First-principles data

Q: What does r2SCAN on r2SCAN+rVV10 geometries give for a surface C atom (bonded to H and 3 Si; level with the adsorbate-free surface's top heavy atom) beside reacted H2S (split into SH (on Si) and H (on C)) on bare 4H-SiC(11-20) (coverage 0.93 per nm²) (remark: other products may be lower)?
A: The Q_Bader of C (ground state) is -2.10 e and the Bader charge on C in the core-hole state, including the charge of the hole is -2.05 e.

Q: What does r2SCAN on r2SCAN+rVV10 geometries give for a C atom (bonded to 2 F and C, and to N of the surface) of intact adsorbed hexafluorobutadiene on pristine AlN (10-10) facet (at a coverage of 1.08/nm²) (remark: at best metastable, as a reacted form is lower)?
A: The Q_Bader of C (ground state) is 1.49 e, the Bader charge on C in the core-hole state, including the charge of the hole is 0.49 e and the Bader electrons gained by the adsorbate upon core-hole creation (overestimates the charge transfer) is 0.74.

Q: What does r2SCAN on r2SCAN+rVV10 geometries give for a C atom (in C5H5MgO3; bonded to H and 2 C; C-C 1.34 to 1.47 Å) of the adsorbed product of the step O-Mg(C5H5)* + O3 → O-Mg(C5H5O3)* (earlier: MgCp2 binds at O-H and loses Cp as CpH) on SiO2(101) (α-cristobalite, single SiOH: 4.9 nm⁻²) (at a coverage of 0.61/nm²) (remark: the product may have lower forms)?
A: The Q_Bader of C (ground state) is -0.15 e, the Bader charge on C in the core-hole state, including the charge of the hole is -1.19 e and the Bader electrons gained by the adsorbate upon core-hole creation (overestimates the charge transfer) is 0.08.

Q: What does r2SCAN on r2SCAN+rVV10 geometries give for a C atom (in C3H7AlO; bonded to 3 H and C; one of 2 alike) of the adsorbed product of the step O-H* + O-AlMe(OiPr)* → (O)2Al(OiPr)* + CH4 (earlier: AlMe2(OiPr) monomer binds at O-H and loses Me as CH4) on amorphous InGaZnO4 with 6.9 OH groups/nm² (at a coverage of 0.86/nm²) (remark: one small patch, and a learned potential made the glass; the surface is metastable, as it has a lower form; the product may have lower forms)?
A: The Q_Bader of C (ground state) is -0.04 e, the Bader charge on C in the core-hole state, including the charge of the hole is -1.12 e, the Bader electrons gained by the adsorbate upon core-hole creation (overestimates the charge transfer) is 0.11 and the peak-to-peak variation of the initial-state carbon 1s shift among like atoms is 0.12 eV.

Task: estimate the r2SCAN on r2SCAN+rVV10 geometries result for a C atom (in CHF; bonded to H and F, and to N of the surface) of reacted CHF3 (split into CHF (on N) and 2 × F (on Si)) on pristine β-Si3N4(0001) (at a coverage of 0.67/nm²) (remark: the surface is metastable, as it has a lower form; other products may be lower).
Answer: Q_Bader of C (ground state) 1.43 e

Task: estimate the r2SCAN result for an added C atom (bonded to 1 Al at 1.89 Å and 4 Mo at 2.01 to 2.34 Å; 0.9 Å outside the electrode's outer plane) at C on O's site (0.9 Å outside the electrode's outer plane) in a stack of amorphous Al2O3 between Mo(110) electrodes with 6.2 more O per nm² (remark: one small model of the interface; the stack has a lower, rebuilt form; includes a wider rearrangement of the stack; atoms move off their sites).
Answer: topological (Bader) charge of C in the ground state -1.82 e

Task: estimate the r2SCAN on r2SCAN+rVV10 geometries result for a C atom (bonded to 3 H and C; 6.6 Å above the adsorbate-free surface's top heavy atom) of intact adsorbed Si(OEt)4 on clean Cu(111) surface (at a coverage of 0.67/nm²).
Answer: Q_Bader of C (ground state) 0.06 e

Q: What does r2SCAN on r2SCAN+rVV10 geometries give for a C atom (in C5HF6O2; bonded to H and 2 C) of reacted hexafluoroacetylacetone (enol) (split into C5HF6O2 (on Y) and H (on O)) on fluorinated bixbyite Y2O3(111) at a bridging F coverage of 3.1 nm⁻² (at a coverage of 0.52/nm²) (remark: other products may be lower; less sure, as electrons probably drifted into a level that the hole pulls down)?
A: The Bader charge on C in the core-hole state, including the charge of the hole is -1.25 e and the Bader electrons gained by the adsorbate upon core-hole creation (overestimates the charge transfer) is 0.18.

Q: What does r2SCAN on r2SCAN+rVV10 geometries give for a C atom (bonded to H and 3 F) of intact adsorbed CHF3 on F-terminated amorphous HfO2 (6.7 F nm⁻²) (at a coverage of 0.84/nm²) (remark: one small patch, and a learned potential made the glass; the surface is metastable, as it has a lower form)?
A: The Q_Bader of C (ground state) is 1.79 e.

Task: estimate the r2SCAN on r2SCAN+rVV10 geometries result for a C atom (in C4H13N2OTi; bonded to 3 H and N; C-N 1.44 Å; one of 2 alike) of the adsorbed product of the step O-Ti(NMe2)3* + H2O → O-Ti(NMe2)2(OH)* + HNMe2 (earlier: Ti(NMe2)4 binds at O-H and loses NMe2 as HNMe2) on amorphous Ta2O5 with 4.7 OH groups/nm² (at a coverage of 0.79/nm²) (remark: one small patch, and a learned potential made the glass; the surface is metastable, as it has a lower form; the product may have lower forms).
Answer: Q_Bader of C (ground state) 0.36 e, Bader charge on C in the core-hole state, including the charge of the hole -0.73 e, Bader electrons gained by the adsorbate upon core-hole creation (overestimates the charge transfer) 0.17 and peak-to-peak variation of the initial-state carbon 1s shift among like atoms 0.10 eV

Q: What does r2SCAN on r2SCAN+rVV10 geometries give for a C atom (in C4H10NSi; bonded to 3 H and C; one of 2 alike) of reacted SiH3(NEt2) (split into C4H10NSi (on Rh) and 3 × H (on Rh)) on clean Rh(111) surface (at a coverage of 1.01/nm²) (remark: other products may be lower)?
A: The Q_Bader of C (ground state) is 0.00 e and the peak-to-peak variation of the initial-state carbon 1s shift among like atoms is 0.11 eV.

Q: What does r2SCAN on r2SCAN+rVV10 geometries give for a C atom (bonded to H and 2 C, and to La of the surface) of intact adsorbed acetylacetone (enol) on pristine (0001) facet of hexagonal-phase La2O3 (at a coverage of 0.83/nm²) (remark: at best metastable, as a reacted form is lower; a little less sure, as it converged slowly)?
A: The Bader charge on C in the core-hole state, including the charge of the hole is -1.25 e and the Bader electrons gained by the adsorbate upon core-hole creation (overestimates the charge transfer) is 0.22.